RhH(PF₃)₄* → RhH(PF₃)₃* + PF₃* on CO/Rh(111) (CO precoverage = 5.7 nm⁻²) (simulation cell of 1.57 nm² in the surface plane) was studied in harmonic transition-state theory on rev-vdW-DF2 (remark: this method missed its lab check on clean surfaces' barriers; may be too fast, as any rise to the separated fragments isn't counted), where its log10 of the rate constant of the forward reaction in s⁻¹ at 200 °C equals 12.1, its log10 of the rate constant of the forward reaction in s⁻¹ at 300 °C equals 12.2 and its log10 of the rate constant of the forward reaction in s⁻¹ at 400 °C equals 12.3.